| Compound | Symmetry | System | Method | Result |
|---|---|---|---|---|
| MoP | P-6m2 | O migration by the interstitial mechanism, at the highest saddle for diffusion in three dimensions, O next to 1 P and 1 Mo | r²SCAN | ħω of O (softer of two modes perpendicular to the path, fixed host) 51 meV; upper local-mode energy ħω_⊥ of oxygen transverse to the path (frozen host) 93 meV |
| ZrSi2 | No. 63 | one O atom captured by the Si monovacancy, the lowest of the inequivalent Si sites, O next to 1 Si and 2 Zr | r²SCAN | O vibrational energy ħω (lowest of three modes, frozen host lattice) 43 meV; O LVM energy (middle of 3 modes, fixed host) 45 meV; energy of the highest of the three local vibrational modes of O in a frozen host lattice 64 meV |
| Ti3SiC2 | No. 194 | one O atom captured by the Si monovacancy, O next to 3 Ti | r²SCAN | O vibrational energy ħω (lowest of three modes, frozen host lattice) 53 meV; O LVM energy (middle of 3 modes, fixed host) 53 meV; energy of the highest of the three local vibrational modes of O in a frozen host lattice 56 meV |